We ran DFT-r2SCAN on an O atom (bonded to 1 In, 1 Ga and 1 Zn; 3.99 Å from the defect) at interstitial H (charge +1; as a hydroxyl; nearest metals Zn at 2.4 Å, Zn at 2.6 Å, In at 2.7 Å, Ga at 3.0 Å and In at 3.0 Å) in InGaZnO<sub>4</sub> (amorphous, quench rate = 270 K/ps) (remark: such values missed their lab check; a learned potential made the glass; includes a lasting rearrangement of the glass) and found that its oxygen-17 quadrupolar coupling C_Q is 5.10 MHz and its asymmetry parameter of the nuclear quadrupole interaction is 0.44. When an O atom (bonded to 2 In and 1 Ga at 1.84 to 2.23 Å) in amorphous In-Ga oxide (In:Ga = 1:1) (defect-free, quenched sample 2) is calculated with r2SCAN with semicore states (remark: such values missed their lab check; a learned potential made the glass; the sign means little, as η is near 1), the oxygen-17 quadrupolar coupling C_Q is 4.17 MHz. When an O atom (neighbours Zn at 1.95 Å (which has 4 O), Zn at 2.03 Å (4 O), Zn at 2.08 Å (3 O), In at 2.21 Å (5 O); 2.55 Å from the defect) at interstitial H (charge -1; as H on metal; nearest metals Zn at 1.7 Å, Zn at 1.8 Å, Zn at 2.7 Å, Zn at 3.1 Å and Zn at 3.2 Å) in amorphous indium gallium zinc oxide with an atomic ratio of In:Ga:Zn = 5:1:6 is calculated with HSE06 on r2SCAN geometries (remark: such values missed their lab check; a learned potential made the glass; usually not the lowest form at this charge), the oxygen-17 quadrupolar coupling C_Q is -2.40 MHz and the asymmetry parameter of the nuclear quadrupole interaction is 0.30. When an O atom (bonded to 3 Ga at 1.87 to 1.94 Å) in amorphous oxide of In and Ga in the atomic ratio 1:2 (defect-free quenched configuration #2) is calculated with DFT-r2SCAN (remark: such values missed their lab check; a learned potential made the glass), the oxygen-17 quadrupolar coupling C_Q is 4.88 MHz and the asymmetry parameter of the nuclear quadrupole interaction is 0.64. We ran LAK on r2SCAN geometries on an O atom (bonded to 1 In and 3 Zn; 2.71 Å from the defect) at an O vacancy (charge +2; the missing O was bonded to 1 In and 2 Zn; nearest metals Zn at 2.2 Å, In at 2.6 Å, Zn at 2.9 Å, Zn at 3.2 Å and In at 3.2 Å) in amorphous indium gallium zinc oxide with an atomic ratio of In:Ga:Zn = 3:1:2 (remark: such values missed their lab check; a learned potential made the glass) and found that its oxygen-17 quadrupolar coupling C_Q is -2.10 MHz. We ran DFT-r2SCAN on an O atom (bonded to 4 In; 3.93 Å from the defect) at interstitial H (charge +1; as a hydroxyl; nearest metals Zn at 2.4 Å, Zn at 2.5 Å, Ga at 2.6 Å, In at 2.7 Å and In at 2.8 Å) in amorphous indium gallium zinc oxide with an atomic ratio of In:Ga:Zn = 4:2:3 (remark: such values missed their lab check; a learned potential made the glass; the sign means little, as η is near 1) and found that its oxygen-17 quadrupolar coupling C_Q is -2.33 MHz and its asymmetry parameter of the nuclear quadrupole interaction is 0.91. When an O atom (bonded to 3 Ga; 2.78 Å from the defect) at interstitial H (charge -1; as H on metal; nearest metals Ga at 1.7 Å, Ga at 2.0 Å, Ga at 2.5 Å, Zn at 2.9 Å and Ga at 3.1 Å) in amorphous oxide of Ga and Zn in the atomic ratio 5:1 is calculated with HSE06 on r2SCAN geometries (remark: such values missed their lab check; a learned potential made the glass; usually not the lowest form at this charge), the oxygen-17 quadrupolar coupling C_Q is 6.32 MHz. When an O atom (bonded to 1 In and 4 Zn; 3.02 Å from the defect) at an O vacancy (charge 0; the missing O was bonded to 2 In and 2 Zn; nearest metals Zn at 1.5 Å, In at 1.9 Å, In at 2.4 Å, Zn at 2.6 Å and Zn at 3.0 Å) in amorphous In-Zn oxide (In:Zn = 1:3) is calculated with LAK on r2SCAN geometries (remark: such values missed their lab check; a learned potential made the glass; it may ionize in a larger cell; includes a lasting rearrangement of the glass; the sign means little, as η is near 1), the oxygen-17 quadrupolar coupling C_Q is -3.32 MHz. We ran DFT-r2SCAN on an O atom (bonded to 3 Ga at 1.87 to 1.97 Å) in amorphous oxide of In and Ga in the atomic ratio 1:5 (defect-free quenched configuration #1) (remark: such values missed their lab check; a learned potential made the glass) and found that its oxygen-17 quadrupolar coupling C_Q is 5.64 MHz and its asymmetry parameter of the nuclear quadrupole interaction is 0.10. When an O atom (bonded to 2 In, 1 Ga and 1 Zn; 3.29 Å from the defect) at an O vacancy (charge 0; the missing O was bonded to 2 In, 1 Ga and 1 Zn; nearest metals Ga at 1.7 Å, Zn at 1.7 Å, In at 2.5 Å, In at 3.0 Å and Ga at 3.5 Å) in amorphous In-Ga-Zn oxide (In:Ga:Zn = 5:1:3) is calculated with DFT-r2SCAN (remark: such values missed their lab check; a learned potential made the glass), the oxygen-17 quadrupolar coupling C_Q is -2.95 MHz and the asymmetry parameter of the nuclear quadrupole interaction is 0.63. We ran DFT-r2SCAN on an O atom (bonded to 1 In and 2 Ga; 3.38 Å from the defect) at an O vacancy (charge +2; the missing O was bonded to 2 In, 1 Ga and 1 Zn; nearest metals Ga at 2.1 Å, In at 2.3 Å, Zn at 2.5 Å, In at 2.7 Å and Ga at 3.6 Å) in amorphous In-Ga-Zn oxide (In:Ga:Zn = 1:3:2) (remark: such values missed their lab check; a learned potential made the glass; includes a lasting rearrangement of the glass) and found that its oxygen-17 quadrupolar coupling C_Q is 4.35 MHz and its asymmetry parameter of the nuclear quadrupole interaction is 0.27.